Simulation summary

TiPd2Te2 (#122) by r²SCAN+rVV10 => Fröhlich α_e 0.10, large electron polaron binding energy 2.8 meV, phonon-renormalised electron mass (Fröhlich polaron) 0.607 m_e, Fröhlich coupling constant for holes 0.12, binding energy of the large hole polaron 3.4 meV, m_pol* (large hole polaron) 1.036 m_e
K2BrCl5 (#14) by HSE06, on the structure from r²SCAN+rVV10 => HSE06 electronic dielectric constant 3.01
Li4FeSb2 (Cm) by DFT (r2SCAN) => hole effective mass in the heaviest direction 1.70 m_e, splitting between the top two valence bands at the VBM 0.23 eV, smallest splitting between the lowest and next conduction bands near the conduction band minimum 0.12 eV, minimum energy spacing between the highest and second-highest valence bands near the band edge 0.15 eV, energy separation between the CBM and the opposite-spin conduction band edge 0.00 eV, splitting between the spin-up and spin-down valence band maxima 0.00 eV
FePS (P21/c), start: r²SCAN by GW (G0W0 from r²SCAN) => theoretical band gap E_g 1.21 eV [measured: band gap 0.25 eV (arsenopyrite type, ceramic, thermal gap, from resistivity above 500 K, resistivity vs temperature)]
ThCr2Si2-type Ru2BaAs2 by DFT (r2SCAN) => average volume per atom 21.5 Å³ per atom
Rb2ZrSnTe4 (C2/c) by r²SCAN+rVV10 => theoretical E_g^dir 1.60 eV
W3Zn2O8 (#186), temperature: 300 by Boltzmann equation in PET-MAD, on a structure that the potential relaxed and DFT didn't => average κ_L at 300 K (MLIP, BTE) 11.48 W/m·K, lattice thermal conductivity (LTC) along the highest-LTC direction, MLFF-based BTE, 300 K 14.14 W/m·K, lattice contribution to the thermal conductivity at 300 K, minimized over direction (Boltzmann equation, ML interatomic potential) 6.17 W/m·K, κ_L,max/κ_L,min at 300 K (MLIP, BTE) 2.29, orientation-averaged phonon thermal conductivity at 300 K excluding phonon-isotope scattering (BTE with MLIP force constants) 11.72 W/m·K, phonon ⟨Γ/ω⟩ at 300 K (MLIP, BTE) 1.1 %
Mg2CaP2 (#164), vacancy on the P sublattice (V_P) by r²SCAN+rVV10, against HSE06's band edges => acceptor ionisation energy (E_A − E_V) 2.08 eV, depth of the defect's deepest level from the nearer band edge 0.22 eV
W3KO9 (#191) by r²SCAN+rVV10 => spin polarization P of the electric current (P < 0 for minority spin) 0.0 %, root-mean-square band velocity at E_F 8.10 10⁵ m/s, minimum plasma energy ħω_p over all directions 2.85 eV, resistivity × mean free path (ρλ) 31.4 10⁻¹⁶ Ω m², product of bulk resistivity and mean free path along the most favourable axis 18.2 10⁻¹⁶ Ω m², resistivity scaling figure of merit ρ_0 × λ (worst axis) 49.0 10⁻¹⁶ Ω m²
PaTlOCl4 (#12) by r²SCAN+rVV10 => net magnetic moment μ 0.00 Bohr magnetons per atom
Nb2GeC MAX phase (P63/mmc) by DFT (PBEsol) => room-temperature resistivity 18.9 μΩ cm
RuThP (#194) by DFT (PBE) => net magnetic moment μ 0.00 Bohr magnetons per atom
NiAs-type PtBi (P63/mmc) by DFT (PBEsol) => intrinsic (phonon-limited) resistivity along the easy transport direction at 300 K 9.81 μΩ cm, resistivity anisotropy ρ_max/ρ_min 1.51, electron-phonon resistivity at 77 K in the Ziman approximation 2.45 μΩ cm, phonon-limited TCR at 300 K 0.34 % per K, Drude transport lifetime τ_tr at T = 300 K 8.7 fs, PBEsol plasma energy 7.14 eV
B2 IrSc (#221) by DFT (r2SCAN) => r2SCAN electron-phonon resistivity at 300 K in the lowest-resistivity direction 3.08 μΩ cm
Sc2SiCl2 (#164) by r²SCAN+rVV10 => net magnetic moment μ 0.00 Bohr magnetons per atom
RbTaB2O6 (#148) by DFT (r2SCAN) => net magnetic moment μ 0.00 Bohr magnetons per atom
Sr2BaBr5Cl (#6) by hybrid DFT (HSE06) => theoretical E_g^dir 5.11 eV, crystal density 4.48 g/cc
BiI2Cl (#12) by r²SCAN+D4 => exfoliation energy per unit area 9.3 meV/Å²
D03 Mg3Y by DFT (r2SCAN) => average volume per atom 24.4 Å³ per atom
Hf9Mg4Li2N14 (#164) by r²SCAN+rVV10, from the optical spectrum => intraband plasma energy ħω_p 3.60 eV
NiKO2 (#122) by r²SCAN+U => net magnetic moment μ 0.00 Bohr magnetons per atom
PbRaO3 (#221) by DFT (r2SCAN) => average volume per atom 16.3 Å³ per atom
Th2InN2 (#139) by DFT (PBE) => formation energy -1.26 eV per atom
Ca2GeAsN2 (#99) by DFT (r2SCAN) => net magnetic moment μ 0.00 Bohr magnetons per atom